Calculated properties

Crystal	Symmetry	System	Theory	Remark	Electron affinity [eV]
Ca2MgWN4	Pmn21, No. 31	(0 1 0) slab, t_film = 12.8 Å	optB86b-vdW	-	1.91
Ca2SnTe3	P-3m1, No. 164	(10-10) slab, t_film = 11.6 Å	GGA-PBEsol	-	2.85
Ca2RuH6	Fm-3m, No. 225	(1 1 1) slab, t_film = 12.3 Å	GGA-PBEsol	-	1.60
Ca4MgTe5	R-3m, No. 166	(11-20) slab, t_film = 8.8 Å	HSEsol	-	2.50
HfO2	-	(100) film, about 7 Å thick	WC	-	2.08
Li2HfBr6	P-31m, No. 162	two-dimensional structure, 1-layer	rev-vdW-DF2	-	4.11
pyrite-type PbO2	-	(0 0 1) slab, t_film = 8.1 Å	r2SCAN+rVV10	-	7.08
RbKS	Pnma	(110) surface, 10.6 Å film	N12-SX	-	0.99
ordered Zr0.75Ti0.25S2	R-3m, No. 166	two-dimensional structure, 3L	rVV10	-	5.83
CdInAsS	R3m, No. 160	(11-20) slab, t_film = 12.7 Å	DFT-LDA	-	4.66
SrRhF6	R-3m, No. 166	(11-20) slab, t_film = 10.8 Å	HISS	doubtful: this k-mesh is coarse for a metal	7.79
W3Mo2S5Se5	Cm	sheet, 2 layers	r2SCAN+D3(BJ)-ATM	doubtful	3.90
HfTe	P-6m2	(11-20) surface, 7.4 Å film	DFT-LDA	-	3.81
Pd2Se3	Cmcm, No. 63	two-dimensional structure, 2L	r2SCAN+D3(BJ)	-	4.52
MgLa2O4	Cmce, No. 64	(1 1 0) slab, t_film = 7.5 Å	WC	-	0.94
ScWN3	P21/m, No. 11	(0 1 0) slab, t_film = 3.5 Å	optB88-vdW	-	3.11